{"formula": "MgRuB", "sg": "Fddd, #70", "xc": "DFT (r2SCAN)", "reflectance (450 nm) [%]": 49, "reflectance (550 nm) [%]": 50, "reflectance (633 nm) [%]": 51, "reflectance (650 nm) [%]": 51}
{"formula": "Y₂Pd₄CuGa₃", "sg": "P-4m2, #115", "xc": "DFT (r2SCAN)", "reflectance (450 nm) [%]": 43, "reflectance (550 nm) [%]": 59, "reflectance (633 nm) [%]": 69, "reflectance (650 nm) [%]": 69}
{"formula": "Sc6GeP2S3", "sg": "C2/m", "xc": "DFT (r2SCAN)", "reflectance (450 nm) [%]": 33, "reflectance (550 nm) [%]": 35, "reflectance (633 nm) [%]": 36, "reflectance (650 nm) [%]": 36}
{"formula": "TaRhAuZn", "sg": "P4mm, #99", "xc": "DFT (r2SCAN)", "reflectance (450 nm) [%]": 48, "reflectance (550 nm) [%]": 57, "reflectance (633 nm) [%]": 61, "reflectance (650 nm) [%]": 62}
{"formula": "Ca₂Ni₂Ir", "sg": "C2/c, #15", "xc": "DFT (r2SCAN)", "reflectance (450 nm) [%]": 48, "reflectance (550 nm) [%]": 50, "reflectance (633 nm) [%]": 53, "reflectance (650 nm) [%]": 54}
{"formula": "BaPd₂In", "sg": "R-3m, #166", "xc": "DFT (r2SCAN)", "reflectance (450 nm) [%]": 43, "reflectance (550 nm) [%]": 46, "reflectance (633 nm) [%]": 49, "reflectance (650 nm) [%]": 50}
{"formula": "LuAgSi", "sg": "P-62m, #189", "xc": "DFT (r2SCAN)", "reflectance (450 nm) [%]": 46, "reflectance (550 nm) [%]": 46, "reflectance (633 nm) [%]": 47, "reflectance (650 nm) [%]": 48}
{"formula": "MgAgIn", "sg": "P-62m, #189", "xc": "DFT (r2SCAN)", "reflectance (450 nm) [%]": 83, "reflectance (550 nm) [%]": 80, "reflectance (633 nm) [%]": 76, "reflectance (650 nm) [%]": 75}
{"formula": "Sc₂Pd₆B", "sg": "P4/mmm, #123", "xc": "DFT (r2SCAN)", "reflectance (450 nm) [%]": 57, "reflectance (550 nm) [%]": 61, "reflectance (633 nm) [%]": 58, "reflectance (650 nm) [%]": 57}
{"formula": "Ta₈NbW₂", "sg": "C2/m, #12", "xc": "DFT (r2SCAN)", "reflectance (450 nm) [%]": 47, "reflectance (550 nm) [%]": 47, "reflectance (633 nm) [%]": 49, "reflectance (650 nm) [%]": 50}
{"formula": "La₂PtAu", "sg": "P2₁/m, #11", "xc": "DFT (r2SCAN)", "reflectance (450 nm) [%]": 34, "reflectance (550 nm) [%]": 44, "reflectance (633 nm) [%]": 56, "reflectance (650 nm) [%]": 57}
{"formula": "Pd3AuB", "sg": "C2/m", "xc": "DFT (r2SCAN)", "reflectance (450 nm) [%]": 49, "reflectance (550 nm) [%]": 57, "reflectance (633 nm) [%]": 62, "reflectance (650 nm) [%]": 62}